Computed values

r²SCAN gives Mo (molybdenum) (Im-3m, cubic) (sheared along [-1-11] on (112), cell otherwise free to relax) a bond length d of the most stretched Mo–Mo pair at a shear strain of 17.5% of 3.415 angstrom, a bond length d of the most stretched Mo–Mo pair at a shear strain of 19.2% of 3.445 angstrom and a bond length d of the most stretched Mo–Mo pair at a shear strain of 21% of 3.475 angstrom.